Simulation summary

α-AlF3(01-12) at its sixfold site, reaction Al* + F* + SiBr4(g) → AlBr* + SiFBr3(g) at a top Al atom (originally bonded to 6 F), 1.92 nm² cell by HSE06-D3(BJ)//r2SCAN+rVV10 (remark: not checked against measurements) → reaction energy of the ligand's uptake -0.16 eV
fluorinated m-HfO₂(1̄11) with 18.3 F/nm², reaction Hf* + F* + H2O(g) → Hf(OH)* + HF(g) at a top Hf atom (originally bonded to 6 F; already out on the surface, 6.3 Å from its lattice site), rebuilt surface geometry, in-plane cell area 1.31 nm² by HSE06-D3(BJ)//r2SCAN+rVV10 (remark: not checked against measurements; the surface has many rebuilt forms, and lower ones may exist; the surface is metastable, as it has a lower form) → reaction energy of the ligand's uptake 0.35 eV
amorphous GaF3, reaction Ga(C2H5)2* + F* + Zn(C2H5)2(g) → Ga(C2H5)3* + ZnF(C2H5)(g) at a top Ga atom (originally bonded to 5 F), 1.39 nm² cell by HSE06-D3(BJ)//r2SCAN+rVV10 (remark: not checked against measurements; a state may be metastable; one site of one small amorphous model) → reaction energy of the ligand's uptake 0.27 eV